HSE06 predicts that Pb₃SeTe₂ (space group No. 164) has a V/N of 33 Å³/atom.
r2SCAN predicts that MoNi₅ (space group No. 123) (remark: doubtful: two programs disagree under PBEsol) has a length of lattice vector c of 10.62 Å.
SevenNet-l3i5 (machine-learned potential) predicts that As₄Au₄Ge₃Sn (space group No. 1) has a polycrystalline shear modulus in the Voigt-Reuss-Hill approximation of 13.55 GPa, a polycrystalline Young's modulus (Hill) of 37.00 GPa, a max. Γ phonon freq. (computed cell) of 237.1 1/cm, a ΔH_mix relative to AuSnAs (C2) and AuGeAs (C2) of 3.970 meV atom⁻¹, a Poisson's ratio (Voigt–Reuss–Hill average) of 0.366 and a polycrystalline longitudinal sound velocity of 2.780 km s⁻¹.
r2SCAN predicts that PtTa₅ (space group No. 65) has a mass density of 17.52 g/cm^3, an average distance from each atom to its closest neighbor of 2.794 Å, an a-axis lattice constant of 4.616 Å, a b-axis length of 13.51 Å, a length of lattice vector c of 3.345 Å and an average first-shell bond length around the Ta site of 2.992 Å.
PBEsol predicts that CuNiSc (space group No. 63) has a density of states within about 0.2 eV of the Fermi energy of 0.747 states/eV per atom, a polycrystalline shear modulus in the Voigt-Reuss-Hill approximation of 43.52 GPa, a polycrystalline Young's modulus (Hill) of 117.4 GPa, a polarization-averaged intraband plasma energy of 4.128 eV, a direction-averaged ρλ of 10.47 10⁻¹⁶ Ω m² and a Poisson's ratio (Voigt–Reuss–Hill average) of 0.348.
PET-OMat-S (machine-learned potential) predicts that Co₂LaLuSi₂ (space group No. 74) (uniaxial strain ∥ [100]: +2.4%) (remark: doubtful: it relaxed to a cell whose proportions differ from the given one's by over 8%) has a V/N of 18 Å³/atom.
HSE12s gives AlSiSrZn₂ (space group No. 107) a calculated E_gap of 0.0 eV.
rVV10 gives CuC2NH2Br (space group P-1) (-2.4% biaxial strain in the (010) plane) (remark: without LO-TO splitting) a highest phonon wavenumber at q = 0 (without LO–TO splitting) of 3112 1/cm.